Computed values

crystal, symmetry, system, functional, remark, "resistivity times mean free path, ρλ (along c) [10⁻¹⁶ Ω m²]"
AgIn5, P4/mmm, -, r2SCAN, -, 8.841
ordered Hf1.5Ti0.5Pd, P4mm, -, r2SCAN, -, 16.36
Ga2PtCuSr, I-4m2, -, r2SCAN, -, 18.05
GeSiC, P3m1, P = 6 GPa, r2SCAN, -, 23.49
In2Sr, P4/nmm, -, PBEsol, doubtful: two programs disagree under PBEsol, 101.2
Mo2Si, I4/mcm, -, r2SCAN, -, 6.263
Zr2LuN3, I4/mmm, -, r2SCAN, -, 16.53
Al2ZnNi3, P4/mmm, -, r2SCAN, -, 8.091
Al2MoTi3, P-3m1, -, r2SCAN, -, 47.82
AuSrSi, I-4m2, -, r2SCAN, -, 24.95
PtRuCaSi2, I-4m2, -, r2SCAN, -, 14.09
GaRh2CaSi, I4mm, -, r2SCAN, -, 11.22
AlMg2Y3, P4/mmm, -, r2SCAN, -, 23.99
PtAg5, P-62m, -, r2SCAN, -, 11.36
ZnCd5, P-6m2, constrained to the Mg5Zn lattice, PBEsol, -, 7.755
ordered Ba0.5Sr0.5Au, P4/mmm, -, r2SCAN, -, 14.41